Calculated properties

r²SCAN predicts that the point defect W_{Hf} in ferroelectric orthorhombic hafnia (lowest-energy configuration for each charge state) (remark: not checked against measurements) has a trace of the relaxation volume tensor for q = +1, EF at the VBM of -4.1 Å³ and a V_rel (q = +1, EF = CBM) of -2.4 Å³.